Computed values

aluminum (111) surface, bare before adsorption, with 1.2 × 10¹⁴ H atoms/cm² adsorbed (0.83 nm² surface cell) was studied in r2SCAN+rVV10, where its initial mean Bader charge of surface Al later bonded to 1 added H equals 0.01 e, its post-modification mean Bader charge of surface Al bound to 1 added H equals 0.35 e, its ⟨d(Al–Al)⟩ of the intact back bonds before modification for surface Al bonded to 1 of the added H atoms equals 2.833 Å and its mean Al–Al back-bond length after modification, intact back bonds of surface Al bonded to 1 added H equals 2.845 Å.
formerly bare AlN(10-10) after exchanging 4.3 N per nm² for F at 3 F per N (0.93 nm² surface cell) was studied in r2SCAN+rVV10 (remark: a rebuilt layer, which a real surface needn't reach), where its ⟨q_Bader⟩ before modification, lifted surface Al bonded to 3 added F equals 2.43 e, its ⟨q_Bader⟩ after modification, lifted surface Al bonded to 3 added F equals 2.59 e, its initial mean length of the Al–N back bonds that survive modification, for surface Al that ends up lifted and bonded to 3 added F equals 1.760 Å and its average post-modification Al–N bond distance over the unbroken backbonds of lifted surface Al coordinated to 3 added F equals 1.809 Å.
Within r2SCAN+rVV10, F/c-TaN(100) (cubic phase) with 20.8 F atoms nm⁻² adsorbed on the originally clean surface (0.77 nm² surface cell) (remark: a rebuilt layer, which a real surface needn't reach; r2SCAN+rVV10's magnetism here may be an artefact; the slab may be too thin; the starting surface has a lower form) is found to have a ⟨q_Bader⟩ before modification, lifted surface Ta bonded to 1 added F of 1.65 e, a ⟨q_Bader⟩ after modification, lifted surface Ta bonded to 1 added F of 2.22 e, an initial mean length of the Ta–N back bonds that survive modification, for surface Ta that ends up lifted and bonded to 1 added F of 2.232 Å and an average post-modification Ta–N bond distance over the unbroken backbonds of lifted surface Ta coordinated to 1 added F of 2.201 Å.
Within r2SCAN+rVV10, RuAl(110) + 4.0 Cl/nm² (adsorbed on the bare surface) (1.00 nm² surface cell) (remark: r2SCAN+rVV10's magnetism here may be an artefact) is found to have an initial mean Bader charge of surface Al later bonded to 1 added Cl of 1.72 e, a post-modification mean Bader charge of surface Al bound to 1 added Cl of 2.00 e, a mean Al–Ru back-bond length before modification, for back bonds that stay intact, surface Al bonded to 1 of the added Cl of 2.574 Å and an average length of the unbroken Al–Ru back bonds after surface modification, for surface Al atoms with 1 added Cl attached of 2.596 Å.
copper (100) surface, bare before adsorption, with 15.8 × 10¹⁴ O atoms/cm² adsorbed (1.01 nm² surface cell) was studied in r2SCAN+rVV10 (remark: a rebuilt layer, which a real surface needn't reach; r2SCAN+rVV10's magnetism here may be an artefact), where its ⟨q_Bader⟩ before modification, lifted surface Cu bonded to 2 added O equals -0.02 e, its ⟨q_Bader⟩ after modification, lifted surface Cu bonded to 2 added O equals 0.76 e, its mean Cu–Cu back-bond length before modification (intact bonds, lifted surface Cu bonded to 2 added O) equals 2.517 Å and its average length of the intact Cu–Cu back bonds after surface modification, for a lifted surface Cu bonded to 2 added O equals 2.599 Å.
originally adsorbate-free amorphous InGaZnO4 following oxygen-to-fluorine exchange (7.7 O removed per nm², 2 F added per O removed) (1.16 nm² surface cell) was studied in r2SCAN+rVV10 (remark: a rebuilt layer, which a real surface needn't reach; one patch of a glass that a learned potential made), where its initial mean Bader charge of surface Zn later bonded to 4 added F equals 1.30 e, its post-modification mean Bader charge of surface Zn bound to 4 added F equals 1.50 e, its mean Zn–O back-bond length before modification, for back bonds that stay intact, surface Zn bonded to 4 of the added F equals 1.951 Å and its average length of the unbroken Zn–O back bonds after surface modification, for surface Zn atoms with 4 added F attached equals 2.099 Å.
Within r2SCAN+rVV10, initially bare Si0.5Ge0.5(100), with buckled dimers (p(2×2)), after adsorbing 9.8 Br per nm² (1.23 nm² cell) (remark: a rebuilt layer, which a real surface needn't reach; one random arrangement of the alloy) is found to have a ⟨q_Bader⟩ before modification, lifted surface Si bonded to 3 added Br of -0.06 e, a ⟨q_Bader⟩ after modification, lifted surface Si bonded to 3 added Br of 1.94 e, an initial mean length of the Si–Ge back bonds that survive modification, for surface Si that ends up lifted and bonded to 3 added Br of 2.461 Å and an average post-modification Si–Ge bond distance over the unbroken backbonds of lifted surface Si coordinated to 3 added Br of 2.494 Å.
initially bare wurtzite ZnO(10-10) with 8.9 × 10¹⁴ O cm⁻² replaced by S (1.34 nm² surface cell) was studied in r2SCAN+rVV10 (remark: a rebuilt layer, which a real surface needn't reach), where its initial mean Bader charge of surface Zn later bonded to 1 added S equals 1.28 e, its post-modification mean Bader charge of surface Zn bound to 1 added S equals 1.18 e, its mean Zn–O back-bond length before modification, for back bonds that stay intact, surface Zn bonded to 1 of the added S equals 1.966 Å and its average length of the unbroken Zn–O back bonds after surface modification, for surface Zn atoms with 1 added S attached equals 1.964 Å.
Within r2SCAN+rVV10, initially bare monoclinic HfO2(-111), after replacing 5.3 O per nm² by S (1.31 nm² cell) is found to have an initial mean Bader charge of surface Hf later bonded to 1 added S of 2.69 e, a post-modification mean Bader charge of surface Hf bound to 1 added S of 2.62 e, a mean Hf–O back-bond length before modification, for back bonds that stay intact, surface Hf bonded to 1 of the added S of 2.136 Å and an average length of the unbroken Hf–O back bonds after surface modification, for surface Hf atoms with 1 added S attached of 2.124 Å.
Within r2SCAN+rVV10, the restructured bare (010) surface of β-Ga2O3 following adsorption of 10.2 molecules of HBr per square nanometer (1.37 nm² surface cell) (remark: a rebuilt layer, which a real surface needn't reach) is found to have an initial mean Bader charge of surface O later bonded to 1 added H of -1.28 e, a post-modification mean Bader charge of surface O bound to 1 added H of -1.29 e, a mean O–Ga back-bond length before modification, for back bonds that stay intact, surface O bonded to 1 of the added H of 1.909 Å and an average length of the unbroken O–Ga back bonds after surface modification, for surface O atoms with 1 added H attached of 1.913 Å.
Within r2SCAN+rVV10, initially bare NiAl(110), after adsorbing 1.1 Cl per nm² (0.92 nm² cell) is found to have an initial mean Bader charge of surface Al later bonded to 1 added Cl of 1.51 e, a post-modification mean Bader charge of surface Al bound to 1 added Cl of 1.81 e, a mean Al–Ni back-bond length before modification, for back bonds that stay intact, surface Al bonded to 1 of the added Cl of 2.508 Å and an average length of the unbroken Al–Ni back bonds after surface modification, for surface Al atoms with 1 added Cl attached of 2.513 Å.
Within r2SCAN+rVV10, initially bare Si(111), with adatoms and rest atoms (2×2), after adsorbing 2.6 H per nm² (1.53 nm² cell) (remark: a rebuilt layer, which a real surface needn't reach) is found to have an initial mean Bader charge of surface Si later bonded to 1 added H of 0.05 e, a post-modification mean Bader charge of surface Si bound to 1 added H of 0.71 e, a ⟨d(Si–Si)⟩ of the intact back bonds before modification for surface Si bonded to 1 of the added H atoms of 2.392 Å and a mean Si–Si back-bond length after modification, intact back bonds of surface Si bonded to 1 added H of 2.376 Å.
Within r2SCAN+rVV10, a reconstruction of the fluorinated rutile TiO2 (110) facet with terminally bound and bridging F atoms, after HF adsorption (3.5 molecules nm⁻²) (1.15 nm² surface cell) (remark: a rebuilt layer, which a real surface needn't reach; sensitive to the slab's thickness) is found to have an initial mean Bader charge of surface O later bonded to 1 added H of -0.99 e, a post-modification mean Bader charge of surface O bound to 1 added H of -1.23 e, a mean O–Ti back-bond length before modification, for back bonds that stay intact, surface O bonded to 1 of the added H of 1.808 Å and an average length of the unbroken O–Ti back bonds after surface modification, for surface O atoms with 1 added H attached of 1.951 Å.
Within r2SCAN+rVV10, GaN(0001), with OH on three in four of the top Ga atoms and H2O on the rest, after replacing 2.9 OH per nm² by Br (1.05 nm² cell) (remark: a rebuilt layer, which a real surface needn't reach; the polar slab has an unscreened field; the starting surface has a lower form) is found to have an initial mean Bader charge of surface Ga later bonded to 1 added Br of 1.74 e, a post-modification mean Bader charge of surface Ga bound to 1 added Br of 1.61 e, a mean Ga–N back-bond length before modification, for back bonds that stay intact, surface Ga bonded to 1 of the added Br of 1.945 Å and an average length of the unbroken Ga–N back bonds after surface modification, for surface Ga atoms with 1 added Br attached of 1.940 Å.
iridium (111) surface, bare before adsorption, with 11.8 × 10¹⁴ I atoms/cm² adsorbed (0.76 nm² surface cell) was studied in r2SCAN+rVV10 (remark: a rebuilt layer, which a real surface needn't reach), where its ⟨q_Bader⟩ before modification, lifted surface Ir bonded to 6 added I equals -0.07 e and its ⟨q_Bader⟩ after modification, lifted surface Ir bonded to 6 added I equals 0.14 e.
α-cristobalite SiO2(101) with 4.9 F per nm², after replacing 2.5 O per nm² by 2 F each (1.63 nm² cell) was studied in r2SCAN+rVV10, where its initial mean Bader charge of surface Si later bonded to 1 added F equals 3.37 e, its post-modification mean Bader charge of surface Si bound to 1 added F equals 3.38 e, its mean Si–O back-bond length before modification, for back bonds that stay intact, surface Si bonded to 1 of the added F equals 1.612 Å and its average length of the unbroken Si–O back bonds after surface modification, for surface Si atoms with 1 added F attached equals 1.603 Å.